Calculated properties

Pd₃Se₄ [C2/m, no. 12] by r2SCAN+rVV10 => average DOS within approximately ±0.2 eV of the Fermi level 0.447 states/eV per atom
Ru2CuNiAl4 [P4mm] by DFT-LDA => average DOS within approximately ±0.2 eV of the Fermi level 0.522 states/eV per atom
In₇Bi₂ [P3̄1m, no. 162] by SCAN (remark: doubtful) => average DOS within approximately ±0.2 eV of the Fermi level 0.471 states/eV per atom
MnNi5Fe2 [I4/mmm] by BEEF-vdW => average DOS within approximately ±0.2 eV of the Fermi level 0.700 states/eV per atom, DOS spin polarization near EF -31.67 %, largest on-site spin moment 3.258 μ_B
V₃Ga [Pm3̄n, no. 223], at the lattice parameters of Mo₃Ga by r²SCAN => average DOS within approximately ±0.2 eV of the Fermi level 1.187 states/eV per atom, DOS spin polarization near EF -53.62 %, largest on-site spin moment 0.569 μ_B
Mn3Al [P63/mmc] by r2SCAN+rVV10 (remark: not the ground state) => average DOS within approximately ±0.2 eV of the Fermi level 0.681 states/eV per atom, DOS spin polarization near EF -51.66 %, largest on-site spin moment 3.465 μ_B
TlSiTe3 [C2/m] by DFT-LDA => average DOS within approximately ±0.2 eV of the Fermi level 0.431 states/eV per atom
CoPtNi₂Si₄ [Pm, no. 6] by GGA-PBEsol => average DOS within approximately ±0.2 eV of the Fermi level 0.277 states/eV per atom
Fe₄PtPdNi₂ [Cmmm, no. 65], at 10 GPa by HSE03 => average DOS within approximately ±0.2 eV of the Fermi level 0.440 states/eV per atom, DOS spin polarization near EF -55.81 %, largest on-site spin moment 3.246 μ_B
Hf₂VNiSi₄ [Pmm2, no. 25] by DFT-LDA => average DOS within approximately ±0.2 eV of the Fermi level 0.533 states/eV per atom
Mg7Sn [Fm-3m], +1% biaxial strain in the (001) plane by SCAN => average DOS within approximately ±0.2 eV of the Fermi level 0.372 states/eV per atom
Ta₂Au₂C [R3̄m, no. 166] by vdW-DF3-opt2 => average DOS within approximately ±0.2 eV of the Fermi level 0.507 states/eV per atom
1T-PdSe₂ by GGA-PBEsol => average DOS within approximately ±0.2 eV of the Fermi level 0.406 states/eV per atom, mean Fermi speed 5.714 10⁵ m/s
VWMoMn [P4₂/mmc, no. 131], +1% uniaxial strain parallel to [001] by r2SCAN-L => average DOS within approximately ±0.2 eV of the Fermi level 0.427 states/eV per atom
Ta₂CrMo [P4/mmm, no. 123] by rMS-RPBEl => average DOS within approximately ±0.2 eV of the Fermi level 0.847 states/eV per atom, mean Fermi speed 5.530 10⁵ m/s
SnMnS₃ [P2₁/m, no. 11], at the lattice parameters of CoMnS₃ by r²SCAN => average DOS within approximately ±0.2 eV of the Fermi level 0.370 states/eV per atom, DOS spin polarization near EF 21.52 %, largest on-site spin moment 1.216 μ_B